Computed values

In the lab, unstrained Au2Pb (Fd-3m) shows a band gap of 0 eV (a metal, no gap). We ran LDA on Au2Pb in Fd-3m (-1% biaxial strain in the (001) plane) and found that its theoretical bandgap is 0.00 eV.
In the lab, unstrained W2C (orthorhombic, Pbcn) shows a band gap of 0 eV (metallic, no gap). When ε-Fe2N-type ditungsten carbide ([0001] axis strained by +1.6%, remaining dimensions unchanged) is calculated with TASK, the theoretical bandgap is 0.00 eV.
We ran r²SCAN on CdBe4S3Te2 in Imm2, no. 44 (+3.38% shear deformation between [001] and [100]) and found that its theoretical bandgap is 1.26 eV.
When Au2ZnSiSe4 in Pmn21, no. 31 (-3% strain applied along the [001] axis) is calculated with HSE, the theoretical bandgap is 1.76 eV.
When Ti3VSi2N2 in P-3m1 is calculated with GGA-PBEsol, the theoretical bandgap is 0.00 eV.
When Ni5CuGa4 in P4/mmm, no. 123 is calculated with revTPSS, the theoretical bandgap is 0.00 eV.
When Cu3GeS4 in Pmn21, no. 31 is calculated with GGA-PBEsol, the theoretical bandgap is 0.00 eV.
We ran DD-RSH-CAM on C16H16N2Te4 in P-1 and found that its theoretical bandgap is 1.76 eV.
When C6H5NSe3 in P21/m, no. 11 (at 1 gigapascals) is calculated with r²SCAN+D3(BJ), the theoretical bandgap is 0.72 eV.
When SrCa7Ni4 in P1 (+4.5% biaxial strain in the (100) plane, other dimensions held) is calculated with HSE, the theoretical bandgap is 0.00 eV.
When YPtMn in Pmma, no. 51 is calculated with PBEsol+DMFT (remark: not the ground state), the theoretical bandgap is 0.00 eV.
We ran r²SCAN on Pb8S5SeTe2 in P2/m and found that its theoretical bandgap is 0.49 eV.